DFT results

Crystal; Symmetry; System; Method; Result
Hg4CdS2Se3; Imm2; -; PBEsol; lowest optical phonon frequency at Γ (imaginary shown as negative) 18.69 cm-1
Ca2SrF6; P-31m; -; vdW-DF3-opt2; lowest optical phonon frequency at Γ (imaginary shown as negative) 65.69 cm-1
AlAuTa; P-62m; -; SevenNet-0 (machine-learned potential); lowest optical phonon frequency at Γ (imaginary shown as negative) 25.42 cm-1
germanium diselenide; Pa-3; -; MACE-MPA-0 (machine-learned potential); lowest optical phonon frequency at Γ (imaginary shown as negative) 14.20 cm-1
TlAgGeF6; P312; (0001)-plane biaxial strain: -3%; PBEsol; "lowest optical phonon frequency at Γ (imaginary shown as negative) -39.19 cm-1; mean electronic dielectric constant ε∞ 2.497; polarization-averaged long-wavelength refractive index 1.580; birefringence (ne − no) -0.014"
AgKO2; C2/c; -; r2SCAN+D4; "lowest optical phonon frequency at Γ (imaginary shown as negative) 100.3 cm-1; mean electronic dielectric constant ε∞ 3.808; polarization-averaged long-wavelength refractive index 1.952"
A15 PtTi3; -; (111)-plane biaxial strain: +2%; MEAM (force field); lowest optical phonon frequency at Γ (imaginary shown as negative) 98.34 cm-1
InScCO; R-3m; -; PBEsol; lowest optical phonon frequency at Γ (imaginary shown as negative) 67.72 cm-1
V2LuYO8; I-4m2; -; HISS; lowest optical phonon frequency at Γ (imaginary shown as negative) 108.8 cm-1
Sn2Pd; Fm-3m; -3% uniaxial strain parallel to [001]; PBEsol; lowest optical phonon frequency at Γ (imaginary shown as negative) 125.1 cm-1
magnesium metastannate; P2_1/m; -; MACE-MPA-0+D3(BJ) (machine-learned potential); lowest optical phonon frequency at Γ (imaginary shown as negative) 92.94 cm-1
Zr3S5Te; P3m1; at 6 GPa; r2SCAN+D3(BJ); lowest optical phonon frequency at Γ (imaginary shown as negative) 38.31 cm-1
In4AgNi; P4/mmm; under 6 GPa; PBEsol; lowest optical phonon frequency at Γ (imaginary shown as negative) 86.16 cm-1
SnTa2Mg; P4/mmm; -; PET-MAD-S 1.6 (machine-learned potential); lowest optical phonon frequency at Γ (imaginary shown as negative) 131.8 cm-1
Lu2Se3; R-3c; -; r²SCAN; "lowest optical phonon frequency at Γ (imaginary shown as negative) 59.51 cm-1; direction-averaged lattice contribution to the thermal conductivity at 300 K 3.740 W m⁻¹ K⁻¹; phonon thermal conductivity κph in the plane normal to c at 300 K 3.364 W m⁻¹ K⁻¹; lattice thermal conductivity parallel to c (300 K) 4.490 W m⁻¹ K⁻¹; average lattice thermal conductivity of the isotopically pure crystal at 300 K 3.762 W m⁻¹ K⁻¹"
Mn2CaNAs; Cmcm; -; PBEsol; lowest optical phonon frequency at Γ (imaginary shown as negative) 138.2 cm-1